Ag₃SSe₃V (space group R3m) by DFT (PBEsol) → computed largest energy gap near the Fermi level 0.604 eV, computed gap between the highest occupied and lowest unoccupied levels 0.604 eV
AsOsZr (space group P31m), point defect Al_As (next to 6 Os and 3 Zr), site fraction 1/9 by r2SCAN meta-GGA → lattice constant a 6.585 Å, unit-cell parameter c 3.970 Å, average distance from the dopant site to its 9 nearest neighbors 2.631 Å, ΔV_atom/V_atom 0.160 %
RuIrNi2Al4 (space group R-3m) by r2SCAN+SOC → average DOS within approximately ±0.4 eV of the Fermi level 0.461 states/eV per atom
CuScY (space group I4mm), (110) face, film thickness 14.1 Å by r2SCAN+D3(BJ)-ATM → electron work function 3.03 eV
VH4O2ICl (space group Cm) by LDA+U (remark: not the ground state) → mean atomic volume 13.9 Å³/atom
PdTe₄ (space group Pmna), point defect P_Te (4-fold site), site fraction 1/32 by r2SCAN+D3(BJ) → average DOS within approximately ±0.4 eV of the Fermi level 0.477 states/eV per atom
LaO₂TeY (space group I4mm) by DFT (PBEsol) → arithmetic mean of the Voigt and Reuss shear moduli 36.05 GPa, Young's modulus (Voigt–Reuss–Hill average) 93.94 GPa, elastic modulus C11 171.7 GPa, elastic modulus C12 43.84 GPa, elastic modulus C13 43.79 GPa, elastic modulus C33 118.7 GPa
AlMgZr, film, in (101̄0) orientation,, thickness ≈ 14 Å, indices referred to the ordered cell, In substituted for the outermost Al by TASK → electron work function 3.70 eV
CdPd₃PtZn (space group I4/mmm) by WC → average DOS within approximately ±0.4 eV of the Fermi level 0.721 states/eV per atom
Co₄MnY (space group F4̄3m), neutral point defect Co_Y, calculated in a cell of 24 atoms by HISS (remark: doubtful) → net spin magnetization integrated over the cell 43.81 μB
NiRhScZn (space group F4̄3m), neutral point defect Sc_Zn, calculated in a cell of 32 atoms by r2SCAN meta-GGA → average DOS within approximately ±0.4 eV of the Fermi level 0.478 states/eV per atom
rhombohedral Sb2Te3 (space group R-3m), Hg substituting for Sb, 1 in 14 by DFT-LDA (remark: doubtful: it includes the strain energy of another functional's geometry) → energy of substitution 0.39 eV
InB3N4 (space group P3m1), neutral N vacancy (site 1 of 4), 32-atom cell, from the pure elements by r2SCAN meta-GGA → ΔEf -1.76 eV
CdGe₄Mg₇O₁₆ (space group C222₁), middle one of the dopant pairs by PBE0+SOC → computed largest energy gap near the Fermi level 5.220 eV, computed gap between the highest occupied and lowest unoccupied levels 5.220 eV
Al₅Ba₄GaSr (space group P6̄m2), point defect In_Ga, site fraction 1/4 by HSE06 hybrid DFT → average DOS within approximately ±0.4 eV of the Fermi level 0.544 states/eV per atom
AlCa₂Si (space group Amm2), (010) face, film thickness 15.5 Å by DFT-LDA → average DOS within approximately ±0.2 eV of the Fermi level 0.487 states/eV per atom
Fe₂Ni₅ (space group C2/m), (100) face, film thickness 15.0 Å by r2SCAN meta-GGA → total magnetic moment per atom 1.34 μB/atom
BC₂CsF₈ (space group P2₁/m), (010) face, film thickness 11.3 Å by r2SCAN meta-GGA → computed minimum direct band gap 7.259 eV
Co₂PdSc₃ (space group P4/mmm) by SevenNet-0 (machine-learned potential) → mean atomic volume 16.3 Å³/atom
Ga₅ScZn (space group P4/mmm), neutral point defect Ga_Zn, calculated in a cell of 28 atoms by HISS → average DOS within approximately ±0.4 eV of the Fermi level 0.290 states/eV per atom
KHfCl3 (space group P63/mmc) by MS-B86bl (remark: doubtful) → average DOS within approximately ±0.4 eV of the Fermi level 0.330 states/eV per atom
As₆Ga₇InP₂ (space group Cmm2), neutral point defect As_Ga (site 1 of 5), calculated in a cell of 32 atoms by DSH → computed gap between the highest occupied and lowest unoccupied levels 0.182 eV
InPr₂Pt₂ (space group P4/mbm) by PET-OMat-S (machine-learned potential) → elastic modulus C44 37.77 GPa, Voigt-Reuss-Hill Poisson ratio ν_VRH 0.349, polycrystalline longitudinal sound velocity 3.406 km/s, S-wave velocity of the polycrystalline material 1.640 km/s, θD from elastic constants 188.9 K
As₂BaCu₂O₂Sr₃ (space group Pm) by SOGGA11 → harmonic mean of the directional hole effective masses 0.315 m_0, ΔH_mix relative to Ba₂CuAsO (P21/m) and Sr₂CuAsO (P21/m) 9.559 meV per atom